Calculated properties

1. sodium triniobate in C2/c, #15: MACE-MPA-0 (machine-learned potential) bulk modulus 90 GPa
2. YZrCu2Al2 in P-6m2, #187: PET-MAD-S 1.6 (machine-learned potential) bulk modulus 86 GPa
3. La3Zn2Ga in Cmmm, #65: GGA-PBEsol bulk modulus 54 GPa
4. Hf4Sn2Bi5Sb in Fmm2, #42: MACE-MPA-0 (machine-learned potential) bulk modulus 84 GPa
5. Hf2AlN MAX phase: PET-OMat-S (machine-learned potential) bulk modulus 151 GPa
6. Zr2Ti2Ru in R-3m, #166: MACE-MPA-0 (machine-learned potential) bulk modulus 130 GPa
7. Ni8Ga in I4/mmm: GGA-PBEsol bulk modulus 220 GPa
8. ScCu4Ga in F-43m, #216: HSE bulk modulus 116 GPa
9. Sc3PdAg2 in P4/mmm, #123: PET-OMat-S (machine-learned potential) bulk modulus 86 GPa
10. ordered NbZr0.5Ti0.5N2 in P3m1, #156: PET-OMAD-S (machine-learned potential) bulk modulus 267 GPa
11. Sr3PbTe4 in Pmmm, #47: PET-MAD-S 1.6 (machine-learned potential) bulk modulus 37 GPa
12. NaCl-type indium monotelluride: GGA-PBEsol bulk modulus 49 GPa; vs experiment: bulk modulus = 69.7 GPa (6-coordinate)
13. pyrite palladium diselenide, 8 GPa: GGA-PBEsol bulk modulus 137 GPa
14. ordered Zn0.25Cd0.25Hg0.5S in I-4, #82: optB88-vdW bulk modulus 57 GPa
15. MgZrIrRh in F-43m, #216: SevenNet-l3i5 (machine-learned potential) bulk modulus 162 GPa
16. Ca2HgO3 in R-3m: GGA-PBEsol bulk modulus 90 GPa
17. B2NP in P3m1, #156: GGA-PBEsol bulk modulus 224 GPa
18. InGa5PBi5 in Pmm2, #25: GGA-PBEsol bulk modulus 45 GPa
19. Ru2Ni in P-3m1: GGA-PBEsol bulk modulus 289 GPa
20. LaZnGe2Si in I4mm, #107: GGA-PBEsol bulk modulus 81 GPa
21. TiMo3B4 in Pmm2, #25: GGA-PBEsol bulk modulus 303 GPa
22. Fe2Pd in Fd-3m, #227: EAM (force field) bulk modulus 188 GPa
23. Sr2Zn3 in P-3m1, #164: GGA-PBEsol bulk modulus 29 GPa
24. NiAu7 in Fm-3m, #225: PET-OMat-S (machine-learned potential) bulk modulus 141 GPa